{"formula": "Cu segregant at the Σ11 (113)[11̄0] STGB in fcc Ir", "case": "one solute atom per 0.86 nm²", "xc": "r2SCAN", "remark": "not checked against measurements", "energy change on moving the solute from a substitutional site in bulk Ir to its most stable site on either fracture surface [eV]": -0.90}
{"formula": "surface reaction NH(ads) → H(ads) + N(ads) on Ru(0001)", "xc": "rev-vdW-DF2", "transition-state N–H bond length for the bond being broken [Å]": 1.44, "magnitude of the TS imaginary frequency with the slab atoms held fixed [cm-1]": 1217, "net adsorbate charge at the transition state from Bader analysis [e]": -0.75, "zero-point energy correction to the forward activation energy [eV]": -0.16}
{"formula": "amorphous In-Zn oxide (In:Zn = 1:3)", "case": "O atom (neighbours Zn at 1.92 Å (which has 4 O), Zn at 1.94 Å (4 O), In at 2.05 Å (3 O); 2.83 Å from the defect) at an O vacancy (charge +1; the missing O was bonded to 2 In and 2 Zn; nearest metals In at 1.8 Å, In at 2.3 Å, Zn at 2.5 Å, Zn at 2.9 Å and Zn at 2.9 Å)", "xc": "r2SCAN", "remark": "a learned potential made the glass; it may ionize in a larger cell; this form is never the stable one in HSE06", "Ns↑ − Ns↓ in the atom's PAW sphere [electrons]": 0.008, "spin-up minus spin-down p occupancy of the atom's PAW sphere [electrons]": 0.096}
{"formula": "isolated slab with 5 metal-atom layers built from bulk P42/nmc Hf₀.₅Zr₀.₅O₂ in the (101) orientation", "case": "indexed on a 3.6 × 3.6 × 5.2 Å cell, Hf and Zr in alternate planes, with 1 H2O taken up on each face per 45 Å² cell", "xc": "LDA on r²SCAN+rVV10 geometries", "remark": "not checked against measurements", "formation energy relative to monoclinic P21/c bulk and gas-phase H₂O at 0 K [meV per cation]": 288.4, "energy of the uncleaved crystal above the bulk monoclinic phase (space group P21/c) [meV per cation]": 84.7}
{"formula": "amorphous mixed oxide of indium, gallium and zinc in the atomic proportions 4:2:3", "case": "O atom (bonded to 3 In and 1 Zn; 3.39 Å from the defect) at an O vacancy holding one H (charge -1; as H on metal; the missing O was bonded to 3 In and 1 Zn; nearest metals In at 1.9 Å, In at 2.2 Å, In at 2.2 Å, In at 2.4 Å and Zn at 2.9 Å)", "xc": "r2SCAN", "remark": "such values missed their lab check; a learned potential made the glass; it may ionize in a larger cell; metals trap two of the electrons, and in HSE06 such forms are almost never as stable as charge +1", "¹⁷O quadrupolar coupling constant C_Q [MHz]": 0.78, "EFG asymmetry parameter η": 0.36}
{"formula": "the reaction TiF2* + H* → TiF* + HF* on Si/Ti-terminated Ti5Si3(0001)", "xc": "harmonic transition-state theory on rev-vdW-DF2", "remark": "this method missed its lab check on barriers; the program warned about an electronic state", "log10 of the forward rate coefficient in s⁻¹ per surface site at 200 °C, for unit coverages of the reactants": -19.4, "log10 of the forward rate coefficient in s⁻¹ per surface site at 300 °C, for unit coverages of the reactants": -13.6, "log10 of the forward rate coefficient in s⁻¹ per surface site at 400 °C, for unit coverages of the reactants": -9.5, "log₁₀(k_−1/s⁻¹), reverse step, per site with θ = 1 for each reacting adsorbate, T = 300 °C": 12.8}
{"formula": "β-silicon nitride", "case": "Al_{Si} defect, charge -1, atom: N with 2 Si at 1.69 Å and 1 Al at 1.83 Å, 1.8 Å from the defect", "xc": "r2SCAN", "net Bader charge on N in the ground state [e]": -2.32, "shift in the QTAIM atomic charge of N from its value in the defect-free crystal [e]": -0.01}
{"formula": "IGZO (InGaZnO₄)", "sg": "P2/m", "case": "V_{In}-Hf_{In} pair, Ga and Zn ordered in rows, charge -1, spin 1/2, on the In site with 6 O at a mean 2.19 Å and the In site with 6 O at a mean 2.19 Å, about C1 symmetry, nucleus: In with 6 O at 2.14 to 2.22 Å, 5.07 Å from the atom with the most spin", "xc": "r²SCAN on HSE06 geometries", "Voronoi spin population of the atom [electrons]": 0.000}
{"formula": "reaction of adsorbed HF with adsorbed O to give adsorbed OH and adsorbed F on Mo(110) pre-covered with 6.2 O atoms per nm²", "case": "1.12 nm² cell", "xc": "optB88-vdW//rev-vdW-DF2", "remark": "the same calculation in rev-vdW-DF2 missed its lab check on clean surfaces' barriers", "ETS − EIS, with the reactants adsorbed separately as the initial state [eV]": 0.08, "ETS − E(separately adsorbed products) [eV]": 0.75, "ΔΔE_TS (covered − clean, each vs. gas phase) [eV]": 0.31}
{"formula": "reaction (Cp)* → cyclo[CCHCHCHCH]* + H* on Al/Ni-terminated NiAl(110) precovered with 12.8 Al per nm²", "case": "0.94 nm² cell", "xc": "harmonic transition-state theory on optB88-vdW//rev-vdW-DF2", "remark": "the same calculation in rev-vdW-DF2 missed its lab check on clean surfaces' barriers; the surface itself rearranges", "log₁₀ of the forward rate constant kf (s⁻¹) at 200 °C": -2.5, "log₁₀ of the forward rate constant kf (s⁻¹) at 300 °C": 0.1, "log₁₀ of the forward rate constant kf (s⁻¹) at 400 °C": 2.0}
{"formula": "one Ir atom on free-standing monolayer 1H-MoS2 with a vacancy of one Mo and all its six S neighbours", "case": "where it lands, in a periodic sheet of 74 atoms", "xc": "r²SCAN+rVV10", "HOMO energy relative to the vacuum level on the atom's side [eV]": -5.81, "energy of the lowest unoccupied state referenced to the atom-side vacuum level [eV]": -5.64}
{"formula": "adsorbate-free Cu(100) surface", "case": "ordered monolayer of the phosphonic acid C4H11O3P (R-PO(OH)2 → RPO3* + H2, R = butyl), 3.94 molecules per nm², 1 per cell", "xc": "optB88-vdW on rev-vdW-DF2 geometries", "remark": "not checked against measurements", "monolayer formation energy per molecule from the uncoated substrate and the vapor (negative values favorable) [eV]": -1.82}
{"formula": "Cu_i in a-SiOCN:H (11% H)", "case": "charge 0, mean over cells' lowest sites", "xc": "r2SCAN", "remark": "not checked against measurements; the glass is a bond-switching model", "solution energy with bulk copper as the reference state [eV]": 2.02, "solution energy referenced to the isolated Cu atom [eV]": -1.88}
{"formula": "4H-SiC", "sg": "P63mc", "case": "N migration by the interstitial mechanism, path: the lowest for long-range travel within one plane, charge 0", "xc": "PBEsol", "remark": "a rival form or path lies close; not checked against measurements", "ΔVm (> 0 if the migration barrier rises under compression) [Å3]": -1.0}
{"formula": "amorphous In-Ga-Zn oxide (In:Ga:Zn = 3:1:1)", "case": "In atom (neighbours O at 2.12, 2.15, 2.15, 2.17 and 2.34 Å; nearest metal In at 3.13 Å; 2.12 Å from the defect) with the most spin in its sphere at an O vacancy (charge +1; the missing O was bonded to 3 In and 1 Zn; nearest metals In at 2.1 Å, In at 2.3 Å, Zn at 2.6 Å, In at 2.7 Å and Zn at 2.9 Å)", "xc": "r2SCAN", "remark": "a learned potential made the glass; it may ionize in a larger cell; this form is never the stable one in HSE06", "Ns↑ − Ns↓ in the atom's PAW sphere [electrons]": 0.045, "spin-up minus spin-down p occupancy of the atom's PAW sphere [electrons]": 0.024, "d spin density integrated over the atom's PAW sphere [electrons]": 0.006}
{"formula": "silicon (Si)", "case": "Cᵢ-Sn_{Si} pair, charge +1, spin 1/2, about Cs symmetry, nucleus: Si with 1 C at 1.83 Å, 3 Si at 2.33 to 2.65 Å and 1 Sn at 2.70 Å, 1.83 Å from the atom with the most spin", "xc": "PBEsol on HSE06 geometries", "remark": "sensitive to the k-mesh; rough, as it's sensitive to the k-mesh; the isotropic part lacks core polarization", "²⁹Si Fermi contact term [MHz]": 11.3, "axial component b of the ²⁹Si hyperfine tensor (A∥ = a + 2b) [MHz]": 0.26}
{"formula": "elementary step Al(C₂H₅)₃* → Al(C₂H₅)₂* + C₂H₅* on CoAl(110) with mixed Al/Co termination", "xc": "harmonic transition-state theory on RPBE//rev-vdW-DF2", "remark": "no saddle, as the path falls straight to the products", "log₁₀ of the forward rate constant kf (s⁻¹) at 200 °C": 11.8, "log₁₀ of the forward rate constant kf (s⁻¹) at 300 °C": 11.8, "log₁₀ of the forward rate constant kf (s⁻¹) at 400 °C": 11.9, "log₁₀(k_−1/s⁻¹), reverse step, per site with θ = 1 for each reacting adsorbate, T = 300 °C": 7.9, "log10 of the reactive sticking coefficient at 300 °C": -4.9}
{"formula": "bare m-HfO₂(001) surface", "case": "F atom (bonded to 2 Hf of the surface) of reacted WF6 (split into F5OW (with O from the slab, on Hf) and F (on Hf)), coverage 0.95 per nm²", "xc": "PBEsol ΔSCF on r²SCAN+rVV10 geometries", "remark": "not checked against measurements; the surface is metastable, as it has a lower form; other products may be lower", "F 1s core-electron binding energy shift (ΔCEBE) relative to F bound to W in an isolated WF₆ molecule [eV]": -2.42}
{"formula": "surface reaction MoO₂(NH₂)Cl(ads) + H(ads) → MoO₂(NH₂)(ads) + HCl(ads) on Mo/N-terminated β-Mo₂N(001)", "xc": "r²SCAN+rVV10//rev-vdW-DF2", "remark": "the same calculation in rev-vdW-DF2 missed its lab check; probably too high; only an estimate, as no saddle converged; the top lies below the separated reactants or products", "ETS − EIS, with the reactants adsorbed separately as the initial state [eV]": 2.55}
{"formula": "H₃PO₄-assisted hydrolysis of the Si–N bond in the silicon nitride cluster model Si(NHSiH₃)₃-NH₂ in aqueous solution", "case": "3 further explicit waters, etchant at 1 mol/L, associative path", "xc": "PBE0-D3(BJ)/SMD//B3LYP-D4", "remark": "this method missed its lab check", "free energy of the product complex with respect to the isolated reactants at 25 °C [kJ mol⁻¹]": -70.7}
{"formula": "gaseous SiMe(SH)", "case": "name: methyl(sulfanyl)silicon", "xc": "binary-encounter-Bethe (BEB) theory on Hartree-Fock orbitals with an ωB97M-V threshold", "remark": "not checked against measurements", "70 eV total electron ionisation (EI) cross-section [Å²]": 10.6, "100 eV total electron ionisation (EI) cross-section [Å²]": 9.86, "200 eV total electron ionisation (EI) cross-section [Å²]": 7.35, "500 eV total electron ionisation (EI) cross-section [Å²]": 4.10, "1000 eV total electron ionisation (EI) cross-section [Å²]": 2.44}
{"formula": "MgO", "sg": "Fm-3m", "case": "B on Mg's site, charge -1, B relaxed off the site, no free-carrier scattering, 1e20 defects/cm³", "xc": "r²SCAN + T-matrix and Boltzmann transport", "remark": "this method missed its lab check on dopants that give free carriers; the defect's scattering is probably a little low", "LTC at 300 K with a 20 nm boundary MFP [W/m-K]": 15.1, "LTC at 300 K with a 100 nm boundary MFP [W/m-K]": 22.1, "LTC at 300 K with a 1000 nm boundary MFP [W/m-K]": 28.9}
{"formula": "bare (100) face of TiN", "case": "N atom (in C9H17HfN2; bonded to 2 C and Hf, and to Ti of the surface; one of 2 alike) of the adsorbed product of the step HfCp(NMe2)3 → Hf(C5H5)(NMe2)2* + NMe2*, coverage 0.86 per nm²", "xc": "PBEsol ΔSCF on r²SCAN+rVV10 geometries", "remark": "its lab check passed, but had no case like this; the program warned about the relaxation's electronic state; the product may have lower forms; the hole is probably overscreened in this small cell", "N 1s core-level binding energy (CLBE, Fermi-level reference, aligned to one measured peak) [eV]": 399.28, "nitrogen 1s core-electron binding energy shift (ΔCEBE) from the same level in the substrate [eV]": 1.85}
{"formula": "isolated system of one neutral scandium atom and one neutral gold atom", "case": "lowest electronic state found, relative to the separate atoms", "xc": "scalar-relativistic ωB97M-V", "remark": "not checked against measurements", "pair interaction energy at an interatomic distance of 1.3 Å [eV]": 40.34, "pair interaction energy at an interatomic distance of 1.4 Å [eV]": 26.01, "pair interaction energy at an interatomic distance of 1.5 Å [eV]": 16.55, "pair interaction energy at an interatomic distance of 1.6 Å [eV]": 10.39, "pair interaction energy at an interatomic distance of 1.8 Å [eV]": 3.262, "pair interaction energy at an interatomic distance of 2 Å [eV]": -0.012}
{"formula": "Ga₂O₃ in the amorphous phase", "case": "O atom (bonded to 3 Ga; to 4 Ga without the defect; 3.00 Å from the defect) at an O vacancy (charge 0; the missing O was bonded to 3 Ga; nearest metals Ga at 1.6 Å, Ga at 1.6 Å, Ga at 3.0 Å, Ga at 3.1 Å and Ga at 3.8 Å)", "xc": "r2SCAN", "remark": "such values missed their lab check; a learned potential made the glass", "¹⁷O quadrupolar coupling constant C_Q [MHz]": 5.24, "EFG asymmetry parameter η": 0.41}
{"formula": "the gas-phase dissociative ionization e⁻ + CdS → Cd⁺ + S + 2 e⁻", "xc": "ωB97M-V//ωB97X-D3(BJ)", "remark": "not checked against measurements", "thermochemical threshold Eth(0 K) [eV]": 9.85}
{"formula": "layered hexagonal (held flat) Al0.67Sc0.33N with compensating vacancies on 2.08% of the cation sites and compensating vacancies on 2.08% of the N sites", "case": "stress-free, one quasi-random Al31Sc16N47 cell", "xc": "r²SCAN+rVV10", "mean Bader net atomic charge on aluminum [e]": 2.51, "mean Bader net atomic charge on scandium [e]": 1.88, "mean Bader net atomic charge on nitrogen [e]": -2.29}
{"formula": "Ga adatom on free-standing graphene with a 21.8° tilt grain boundary of pentagon-heptagon pairs", "xc": "RPBE on r²SCAN+rVV10 geometries", "remark": "the same calculation in r2SCAN+rVV10 missed its lab check", "binding strength at the deepest site, measured from the isolated atom (positive if bound) [eV]": 1.13, "energy of the transition state for crossing the sheet, with the free atom as zero [eV]": 5.93, "lowest-energy-site energy with respect to an adatom on the pristine monolayer [eV]": -0.65, "energy of the penetration transition state referenced to the adatom on the pristine sheet [eV]": 6.41}
{"formula": "Si2=N• dangling bond near the Si₂N₂O/Si(001) interface", "case": "4.6 Å into the amorphous Si2N2O from interface 1, total charge 0, reaction: N-H + H′2 → N-H′ + HH′", "xc": "HISS + transition-state theory with a kT/h prefactor", "remark": "one path at one site in one model; not checked against measurements", "log10 of the ZPE-corrected forward rate constant in s⁻¹ at 125 °C": -9.8, "log10 of the ZPE-corrected forward rate constant in s⁻¹ at 400 °C": -0.3, "decadic logarithm of the ZPVE-corrected rate constant of the reverse reaction in s⁻¹ at 125 °C": -9.9, "decadic logarithm of the ZPVE-corrected rate constant of the reverse reaction in s⁻¹ at 400 °C": -0.3}
{"formula": "gas-phase dissociative electron attachment e⁻ + Ta(NEt)H3 → TaH3 + NEt⁻", "xc": "r²SCAN-D4//ωB97X-D3(BJ)", "remark": "not checked against measurements", "thermochemical threshold Eth(0 K) [eV]": 6.14}
{"formula": "gaseous InI", "case": "name: indium monoiodide", "xc": "r²SCAN-D4//ωB97X-D3(BJ)", "remark": "not checked against measurements; the ion may have a lower form", "first adiabatic ionization energy [eV]": 8.72}
{"formula": "gas-phase dissociation GeCl3(dmae)⁻ (rearranged) → GeCl2(dmae)⁻ (rearranged) + Cl", "case": "dmae: 2-dimethylaminoethoxo", "xc": "ωB97M-V//ωB97X-D3(BJ)", "remark": "not checked against measurements", "E_diss at 0 K [eV]": 2.01}